DFT results

orthorhombic MnFe2B2 (Cmmm, orthorhombic) by r²SCAN => shear modulus 158 GPa, Young's modulus 383 GPa
cubic Sr2AuSb (Fm-3m, cubic) by r2SCAN+rVV10 => shear modulus 26 GPa, Young's modulus 64 GPa
trigonal LaCe2YO6 (P3m1, trigonal) by r²SCAN => shear modulus 38 GPa, Young's modulus 104 GPa
Lu3MgZrN5 (Cm) by r²SCAN => shear modulus 144 GPa, Young's modulus 345 GPa